Simulation summary

| Formula | Case | Theory | Remark | net number of Ru atoms deposited per unit area per cycle at 200 °C [atoms/nm²] | net number of Ru atoms deposited per unit area per cycle at 300 °C [atoms/nm²] | net number of Ru atoms deposited per unit area per cycle at 400 °C [atoms/nm²] |
|---|---|---|---|---|---|---|
| thermal Ru ALD on Ru(0001) (Ru(acac)3 + SiH4) | doses: 10 Pa for 2 s then 100 Pa for 10 s, with 5 s purges, acac: acetylacetonate | a mean-field microkinetic model on r2SCAN+rVV10//rev-vdW-DF2 (worse than guessing on published processes) | this model missed its lab check; the model has no sink for the precursor's carbon, so any that stays limits growth; no growth of Ru, with solid SiC favoured; that may be false, as this functional puts deposition too far uphill | 0.00 | 0.00 | 0.00 |